Computed values

| Formula | Symmetry | System | Functional | Remark | Result |
|---|---|---|---|---|---|
| amorphous HfO<sub>2</sub> with 6.7 OH/nm² | - | reaction [C2H5O]* + HfCp(NMe2)3 → NMe2* + [C2H5O]Hf(C5H5)(NMe2)2 (HfCp(NMe2)3 = (cyclopentadienyl)tris(dimethylamido)hafnium) at a full inhibitor layer of ethanol (bound by EtOH + OH* → C2H5O* + H2O; 5.9 per nm²), less one molecule per cell,, 1.19 nm² cell | HSE06-D3(BJ)//r2SCAN+rVV10 | not checked against measurements; one patch of a glass that a learned potential made; other bonds change too; the separated products may be too high | ΔE, separated reactants → separated products 0.27 eV |
| BaPd | Cmcm | r2SCAN structure, axes a < c < b | HSE06 + Boltzmann transport with a constant mean free path | not checked against measurements; this method found a gap on its coarse mesh, which may be false | three-axis average of the transverse orbital MR at a field-mean free path product of 100 T nm 8.8 %; three-axis average of the transverse orbital MR at a field-mean free path product of 1000 T nm 180 %; longitudinal orbital MR (three-axis average, field × mean free path = 100 T nm) 3.3 %; longitudinal orbital MR (three-axis average, field × mean free path = 1000 T nm) 33 % |
| gas-phase dissociative ionization e⁻ + Mo(C4H6)(CO) → Mo(CO) + 1,3-C4H6⁺ + 2 e⁻ | - | ligand: butadiene | ωB97M-V//ωB97X-D3(BJ) | not checked against measurements; unsure, as CCSD(T) disagrees | 0 K thermochemical limit for the reaction 11.59 eV |
| Langmuir–Hinshelwood step SiI* + H* → HI* + Si* on Si-terminated NbSi<sub>2</sub>(10-12) | - | - | harmonic transition-state theory on optB88-vdW//rev-vdW-DF2 | the same calculation in rev-vdW-DF2 missed its lab check on barriers; the saddle is mainly another motion than the bond's breaking | log10 of the backward rate constant in site⁻¹ s⁻¹ at 300 °C and unit coverages 8.9 |
| tetragonal (P42/nmc) Hf0.5Zr0.5O2 with Ce on 6.25% of the cation sites | - | clamped to the polar phase's (111) plane at +2% biaxial strain, in its own lowest orientation, one quasi-random Hf15Zr15Ce2O64 cell | PBEsol | not checked against measurements; the tetragonal cell is distorted, and is tetragonal only on average | shortest pseudocubic lattice parameter 5.096 Å; b<sub>pc</sub> (a<sub>pc</sub> ≤ b<sub>pc</sub> ≤ c<sub>pc</sub>) 5.131 Å; longest pseudocubic lattice constant 5.236 Å |
| the gas-phase dissociative electron attachment e⁻ + CH2=NH → HCNH⁻ + H | - | parent molecule: methanimine | ωB97M-V//ωB97X-D3(BJ) | not checked against measurements | 0 K thermochemical limit for the reaction 3.63 eV |
| gas-phase reaction [Ag(NMe2)]2 → 2 Ag(NMe2) | - | - | ωB97M(2)//PBE0-D3(BJ) | not checked against measurements | reaction enthalpy for dissociation at 298 K 208.0 kJ/mol |
| pre-reaction complex of the gas-phase ligand exchange WOCl<sub>4</sub> + Al(C<sub>2</sub>H<sub>5</sub>)<sub>3</sub> → WO(C<sub>2</sub>H<sub>5</sub>)Cl<sub>3</sub> + Al(C<sub>2</sub>H<sub>5</sub>)<sub>2</sub>Cl | - | singlet | ωB97M-V//ωB97X-D3(BJ) | not checked against measurements | enthalpy change from the free reactants at 298 K -46.5 kJ/mol |